LaNiGa2 (space group Cmmm), at a pressure of 3 GPa; DFT-r2SCAN; density of states within about 0.2 eV of the Fermi energy 0.645 states/eV per atom
α-MgPd3 (space group I4/mmm); LAK; density of states within about 0.2 eV of the Fermi energy 0.795 states/eV per atom
Ti3CN2 (space group I4/mmm); r2SCAN+rVV10; density of states within about 0.2 eV of the Fermi energy 0.336 states/eV per atom
Al2GaNAs2 (space group P3m1), fixed Al2GaNP2 cell; PBE+D3(BJ); density of states within about 0.2 eV of the Fermi energy 0.087 states/eV per atom